{"formula": "ordered Ba0.5Sr0.5FeO3", "sg": "P4/mmm, No. 123", "case": "neutral missing Ba atom, supercell of 40 atoms", "xc": "DFT-r2SCAN", "mean outward NN displacement Δr around the defect [Å]": 0.026, "maximum change in position of a host atom [Å]": 0.062}
{"formula": "Ca3Au2Zn9", "sg": "C2/m, No. 12", "case": "neutral Au on the Ca site (next to 2 Au and 14 Zn), supercell of 28 atoms", "xc": "DFT-r2SCAN", "mean outward NN displacement Δr around the defect [Å]": -0.034, "maximum change in position of a host atom [Å]": 0.165}
{"formula": "HfGe3O8", "sg": "P2/m, No. 10", "case": "neutral missing O atom (site 4 of 4), supercell of 48 atoms", "xc": "DFT-r2SCAN", "mean outward NN displacement Δr around the defect [Å]": -0.146, "maximum change in position of a host atom [Å]": 0.515}
{"formula": "Pd8Si2S", "sg": "P-1, No. 2", "case": "neutral missing Si atom, supercell of 33 atoms", "xc": "DFT-r2SCAN", "mean outward NN displacement Δr around the defect [Å]": -0.008, "maximum change in position of a host atom [Å]": 0.397}